Simulation summary

r2SCAN run on Na4LiIO6 (C2/m) finished: electron effective mass = 0.57 electron masses
r2SCAN run on As5 Co5 V4 (I-4) finished: electron effective mass = 1.20 electron masses
r2SCAN+U run on Ce1 K2 Mn1 O4 (P2/m) finished: electron effective mass = 27.00 electron masses
r2SCAN+rVV10 run on HoO(NO3) (Pcca) finished: electron effective mass = 12.00 electron masses
r2SCAN+U run on F4 Fe1 Sr1 (C2/c) finished: electron effective mass = 1.60 electron masses
r2SCAN+rVV10 run on rhombohedral Cs4PbBr6 finished: electron effective mass = 1.30 electron masses
r2SCAN run on Ba1 Cu2 Ge1 S4 (I222) finished: electron effective mass = 0.46 electron masses
r2SCAN+rVV10 run on C12H12Br4N2O4 (C2/c) finished: electron effective mass = 9.50 electron masses
r2SCAN run on Na2HoYS4 (P2/m) finished: electron effective mass = 0.58 electron masses
r2SCAN+rVV10 run on C26H32N10NiS2 (P-1) finished: electron effective mass = 47.00 electron masses
r2SCAN+U run on B1 Cr1 F5 (C2/c) finished: electron effective mass = 5.60 electron masses
r2SCAN+rVV10 run on Br3 Li1 Na1 Rb1 (C2/m) finished: electron effective mass = 0.40 electron masses
r2SCAN+rVV10 run on O8 Pd1 Re2 (P-3) finished: electron effective mass = 9.20 electron masses
r2SCAN run on Cu1 La1 S3 Sn1 (Cmcm) finished: electron effective mass = 1.10 electron masses
r2SCAN+rVV10 run on Br4 Cl2 Re1 Tl2 (C2/m) finished: electron effective mass = 1.40 electron masses
r2SCAN+U run on Ca1 Mn2 O14 P4 (P1) finished: electron effective mass = 1.10 electron masses
r2SCAN+rVV10 run on Br6 Pb1 Pr1 Rb1 (P-31c) finished: electron effective mass = 16.00 electron masses
r2SCAN+rVV10 run on Ag1 Cd1 Cl4 Na1 (Imma) finished: electron effective mass = 0.36 electron masses
r2SCAN+rVV10 run on CsBaPS4 (Pnma) finished: electron effective mass = 0.67 electron masses
r2SCAN run on Ba2Ag2SeSF2 (P4mm) finished: electron effective mass = 0.40 electron masses
r2SCAN+rVV10 run on Ba1 Mg1 Se2 (Pnma) finished: electron effective mass = 0.48 electron masses
r2SCAN+U+rVV10 run on Cl8 Co2 Rb1 Sb1 (R-3) finished: electron effective mass = 12.00 electron masses
r2SCAN run on H4 K1 Na3 (I4/mmm) finished: electron effective mass = 0.51 electron masses
r2SCAN+U run on uvarovite (Ca3Cr2Si3O12) finished: electron effective mass = 29.00 electron masses